Zn4STe3 (R3m) | r2SCAN | length of lattice vector a 4.207 angstrom | c-axis length 41.11 angstrom
Cs2HfF4Cl2 (C2/m) | HSE06 | length of lattice vector a 13.32 angstrom | lattice parameter b 6.533 angstrom | c-axis length 5.536 angstrom